- hexagonal LuRe6Sn6 (space group #191), -2.4% biaxial strain parallel to (0001): PBEsol cell volume per atom 18 A^3/atom
- tetragonal CGeSi14 (space group #111): PBEsol cell volume per atom 19 A^3/atom
- trigonal AuCuSn2 (space group #156): PBEsol cell volume per atom 20 A^3/atom
- Co2Ni3Si10 (space group I4/mmm), -2.25% biaxial strain in the (001) plane: SevenNet-0 (machine-learned potential) cell volume per atom 13 A^3/atom